Computed values

With r2SCAN+rVV10, we obtain for the band of the rock of AsH2 bonded to Ge (one mode per cell) at the reacting site after the step AsH3(g) → AsH2* + H* (at neighbouring atoms of two dimers in one row (bare Ge and bare Ge)) on pristine Si(001)(2×1) (cell area 2.4 nm²) (remark: the product may have lower forms) an ω_harm of 617 cm-1 and a harmonic frequency with H replaced by D of 441 cm-1. Calculations on the H interstitial next to a Hf vacancy defect in hafnium zirconate (space group Pc, No. 7) (polar orthorhombic phase, Hf and Zr in alternate (001) planes, charge -3, C1 symmetry, local vibrational mode: the highest of 2, mainly a stretch of O-H) with RPBE at r2SCAN's lattice yield a harmonic vibrational wavenumber of 3661 cm-1. With PBEsol, we obtain for the band of the O-H stretch of OH bonded to Hf and Si (one mode per cell) at the reacting site after the step Hf-O-H* + SiH3(NiPr2) → Hf-O-SiH3* + HNiPr2 (earlier: HfCl4 binds at O-H and loses Cl as HCl, then H2O replaces the grafted group's Cl with OH, releasing HCl (three times)) on Q³ α-cristobalite SiO2(101) surface (4.9 SiOH nm⁻²) (cell area 1.6 nm²) (remark: such values missed their lab check in r2SCAN+rVV10; the product may have lower forms) an ω_harm of 3536 cm-1. With r2SCAN+rVV10, we obtain for a loss peak (mostly the scissor of NH2 bonded to Si) in the infrared difference spectrum (after less before, reacting groups only, field normal to the surface, 20 cm-1 line width) of the step N-MoF5* + NH3 → N-MoF4(NH2)* + HF (earlier: MoF6 binds at N-H and loses F as HF; one surface proton had also moved) on β-Si3N4(0001) with 6.0 NH2 and 6.0 NH per nm² (1.5 nm² cell) (remark: such values missed their lab check in r2SCAN+rVV10; the product may have lower forms) an ω_harm of 1555 cm-1. With PBEsol, we obtain for the band of the twist of SiH2 bonded to C and Ge (mixed with the rock of CH3 bonded to Si; one mode per cell) at the reacting site after the step SiH3CH3(g) → SiH2CH3* + H* (at two bonded surface atoms (bare Ge and bare Ge)) on otherwise H-covered Ge(110) (1.4 nm² cell) (remark: the product may have lower forms) an ω_harm of 569 cm-1. Calculations on the N interstitial in monoclinic hafnium(IV) oxide (space group P21/c, No. 14) (charge 0, at a 3-fold site of O, C1 symmetry, local vibrational mode: the only one, mainly a stretch of O-N) with PBEsol at r2SCAN's lattice (remark: its lab check passed, but had no case like this) yield a harmonic vibrational wavenumber of 1007 cm-1. With ωB97X-D3(BJ), we obtain for gaseous IrCl(OH) (name: chloro(hydroxo)iridium) a vibrational wavenumber in the harmonic approximation (mode 1 out of 6, lowest first) of 121 cm-1, a vibrational wavenumber in the harmonic approximation (mode 2 out of 6, lowest first) of 174 cm-1, a vibrational wavenumber in the harmonic approximation (mode 3 out of 6, lowest first) of 415 cm-1, a vibrational wavenumber in the harmonic approximation (mode 4 out of 6, lowest first) of 588 cm-1, a vibrational wavenumber in the harmonic approximation (mode 5 out of 6, lowest first) of 720 cm-1 and a vibrational wavenumber in the harmonic approximation (mode 6 out of 6, lowest first) of 3913 cm-1. Calculations on the band of the bend of OH bonded to Mo (mixed with the Mo-O stretch of O bonded to Al and Mo; one mode per cell) at the reacting site after the step O-MoF5* + H2O → O-MoF4(OH)* + HF (earlier: MoF6 binds at O-H and loses F as HF) on hydroxylated α-Al2O3(0001), with 15.3 bridging OH per nm² (1.4 nm² cell) with r2SCAN+rVV10 (remark: such values missed their lab check in r2SCAN+rVV10; the product may have lower forms) yield an ω_harm of 811 cm-1.